## the first intermediate in the aqueous cleavage of the Sn-O bond of SnF3-OSi(OH)3 (a cluster model of a silicate of Sn) by HF, 3 further explicit waters, etchant at 1 mol/L, a path on which the metal first binds the new group; at this point: with the bond whole and a new group other than water on the metal
B3LYP-D4/C-PCM results
Sn–O distance to the leaving group: 2.008 Å

## In<sub>2</sub>O<sub>3</sub> in the amorphous phase, O atom (bonded to 3 In; 3.95 Å from the defect) at an O vacancy (charge +2; the missing O was bonded to 3 In; nearest metals In at 2.3 Å, In at 2.4 Å, In at 3.3 Å, In at 3.4 Å and In at 4.0 Å)
LAK on r²SCAN geometries results
remark: such values missed their lab check; a learned potential made the glass; includes a lasting rearrangement of the glass
¹⁷O quadrupolar coupling constant C_Q: 4.90 MHz

## a-SiOₓ (x = 1.5, Si<sub>44</sub>O<sub>66</sub> model), one NH3 molecule, diffusion bottleneck in a single cell, its center 2.77 Å from the closest atom of the guest-free glass, closest contact d(H–O) = 2.32 Å
r²SCAN+rVV10 results
remark: the glass is a bond-switching model; for the intact gas, which may also react with the glass; the gas only turns or shifts at the saddle; one of the path's saddles is unconfirmed, so the barrier may be too low
length of the diffusive jump over the energy barrier: 0.0 Å
maximum host-atom displacement between the endpoints of the migration step: 0.0 Å
diffusion barrier of that individual hop from its less stable site, with coarser settings: 0.42 eV
diffusion barrier of that individual hop from its more stable site, with coarser settings: 0.42 eV

## divanadium nitride (P-31m), Ge<sub>V</sub>
RPBE on r²SCAN geometries results
remark: not checked against measurements
heat of solution of germanium (references: bulk Ge and bulk V): 3.34 eV

## tantalum disilicide (P6<sub>2</sub>22), vacancy-mediated migration of In, substituting for Si, as a complex with a vacant Si site
RPBE on r²SCAN geometries results
remark: not checked against measurements; activation energies built on it missed their lab check
migration energy in the (001) plane: 0.92 eV
upper bound on the barrier to 3D long-range migration, E<sub>m</sub>: 1.00 eV
peak energy of the highest impurity–vacancy exchange step, measured from the most strongly bound impurity–vacancy pair: 0.66 eV

## tetragonal (P42/nmc) Hf0.5Zr0.5O2 with Y on 3.12% of the cation sites and H on 1.56% of the anion sites, stress-free, one quasi-random Zr16Hf15YO63H cell
LDA results
remark: not checked against measurements
theoretical E<sub>g</sub> (counting any defect levels): 3.95 eV

## interstitial H near the interface of Al2SiO5 on GaN(0001), 2.8 Å into the amorphous Al2SiO5 from interface 2, the N face, (000-1), of GaN against Al2SiO5, bonded to 1 O at charge +1, bonded to 1 Al at charge -1, Fermi level at the VBM of GaN, against H2 molecules
HISS results
remark: one site in one model; not checked against measurements
formation energy of the defect with charge q = 0: 2.34 eV

## OH⁻-mediated Si–N bond breaking in the Si(OH)<sub>3</sub>-NHSi(NH<sub>2</sub>)<sub>3</sub> cluster model of silicon nitride in water, 3 extra explicit H2O, [etchant] = 1 M, associative pathway
r²SCAN-D4/SMD//B3LYP-D4 results
remark: this method missed its lab check; the change with temperature is unreliable; ωB97M-V's Si-N barriers are far below those from measured etch rates
log10 of the Eyring rate constant per bond (s⁻¹) at 80 °C and 1 M etchant: 4.2

## adsorbate-free Si(100) with tilted dimers in a p(2×2) arrangement, band of the antisymmetric N-C stretch of CH3 bonded to N (one mode per cell) at the reacting site after the step SiMe3(NMe2) → SiMe3* + NMe2*, 1.2 nm² surface cell
r²SCAN+rVV10 results
remark: the product may have lower forms
harmonic frequency: 1186 1/cm
ν̃_harm with H replaced by ²H: 1177 1/cm

## HF<sub>2</sub>⁻-mediated Si–N bond breaking in the SiF<sub>3</sub>-NHSi(NH<sub>2</sub>)<sub>3</sub> cluster model of silicon nitride in water, 3 extra explicit H2O, [etchant] = 1 M, associative pathway
B3LYP-D4/C-PCM results
remark: this method missed its lab check; another path, with a much lower barrier, may be taken instead; ωB97M-V's Si-N barriers are far below those from measured etch rates
G(top) − G(bottom) at 25 °C for the two points that set the ωB97M-V barrier: 42.8 kJ mol⁻¹

## aqueous-phase [Ni(C<sub>5</sub>H<sub>7</sub>O<sub>2</sub>)<sub>2</sub>(H<sub>2</sub>O)<sub>2</sub>], octahedral, triplet, ligand bound by 4 carbonyl O; ligand, in any protonation state: acetylacetonate
ωB97M-V/SMD//B3LYP-D4 with no outer waters results
HOMO eigenvalue: -8.551 eV
ε<sub>LUMO</sub> (orbital may be diffuse): 0.737 eV
solvation energy ΔE<sub>solv</sub> in implicit solvent: -85.9 kJ mol⁻¹
electric dipole moment: 1.39 D

## antipolar orthorhombic (Pbca) ZrO2, clamped to the polar phase's (101) plane at -2% biaxial strain, in its own lowest orientation
HSE06 on r²SCAN+rVV10 geometries results
remark: not checked against measurements
theoretical E<sub>g</sub>: 5.50 eV